First-principles data

MgPb3O4 in I4mm, sheet, 2 layers by DFT (r2SCAN) (remark: doubtful) => CBM depth below vacuum 1.67 eV
TiMoSe4 in P-6m2, As substituting for Se (next to 3 Mo), 25% As by PBE+D3(BJ) => cell parameter a 3.378 Å, c-axis length 12.15 Å, mean distance between the dopant and its 3 nearest neighbours 2.530 Å, ΔV_atom/V_atom -1.415 %
trigonal Mg2SnZn3S3Se3 in P31m, no. 157, (10-10)-oriented surface, 18.1 Å film by r2SCAN+D3(BJ)-ATM => ionization potential 4.98 eV
orthorhombic CrI2, free-standing 2D crystal, 1 layer by DFT (LDA) (remark: doubtful: it relaxed to a cell whose proportions differ from the given one's by over 8%) => magnetization M 1.33 μB per atom
TlInP2S7 in C2 by DFT (LDA) => calculated width of the largest electronic gap close to EF 1.588 eV, calculated energy gap between occupied and unoccupied states 1.588 eV
tetragonal SrCaTi2O6 in I-42m, no. 121, neutral Sr-on-Ca antisite defect (SrCa), 40-atom cell by DFT-PBEsol => average outward breathing displacement of the defect's nearest neighbours 0.064 Å, maximum atomic displacement in the host lattice 0.103 Å
orthorhombic Ta2O5 in Cmmm, no. 65, (010)-oriented surface, 19.7 Å film by DFT (r2SCAN) => ionization potential 5.90 eV
tetragonal Au2GaSn2Bi in P-4m2, no. 115 by DFT-PBEsol => V/N 24.2 Å3/atom
tetragonal TiCu2Al in P4mm, no. 99, (110)-oriented surface, 8.3 Å film by DFT-PBEsol => E_vac − EF 4.10 eV
trigonal HfZrTiN3 in P3m1, no. 156, neutral N vacancy (VN) (next to 3 Ti and 3 Zr), 24-atom cell, from the pure elements by DFT-PBEsol => formation energy E_f 3.24 eV
C11b WSi2, (101)-oriented surface, 5.9 Å film by DFT-PBE (remark: doubtful: it includes the strain energy of another functional's geometry) => surface energy σ 2.26 J/m²
monoclinic CsTl3Pb4Br12 in Pm, no. 6 by DFT-PBE (remark: doubtful) => harmonic average of the effective mass of holes over crystal directions 1.909 m0
tetragonal ScCu2 in I4/mmm, no. 139, Pt incorporated on the Cu sublattice (PtCu), 1 in 18 by PET-OMAD-S (machine-learned potential) => substitution energy -1.61 eV
tetragonal LaSi2TaO8 in I-4m2, no. 119, (100)-oriented surface, 3.4 Å film by DFT-PBEsol => CBM depth below vacuum 4.95 eV
As4S3Se3 in Cm, sheet, 1 layer by DFT (LDA) => CBM depth below vacuum 4.74 eV
1H-CaAlSi, Ge incorporated on the Si sublattice (GeSi), 1 in 8 by DFT (r2SCAN) => cell parameter a 4.194 Å, c-axis length 4.413 Å, mean distance between the dopant and its 3 nearest neighbours 2.442 Å, ΔV_atom/V_atom 0.269 %